Simulation summary

Nb2PdPt5 (space group C222) was studied in RPA@r2SCAN, where its enthalpy of formation equals -0.68 eV per atom. Within DFT-HSE06, K2Li4LaAcAs4 (space group No. 12) is found to have an enthalpy of formation of -1.05 eV per atom.